Compound  Space group  Case  measured  Functional  Remark  Result
rhombohedral MnNiCa₃O₆  No. 167  -3.6% biaxial strain in the (11-20) plane  unstrained MnNiCa3O6 (K4CdCl6 type, R-3c): a = 9.096, c = 10.567 Å  r2SCAN  not the ground state  unit-cell edge length c 10.13 Å; ρ 4.550 g/cm³; mean distance to the closest neighbouring atom 2.017 Å; d_min(Ni–first shell) 2.056 Å; longest Ni–X distance (X = first-shell neighbor) 2.098 Å; strain perpendicular to the (112̄0) plane 2.584 %
orthorhombic C₃Te₂  No. 64  at 8 GPa  -  r2SCAN+D3(BJ)  -  electronic density of states near the Fermi level (within about 0.4 eV) 0.378 states/eV per atom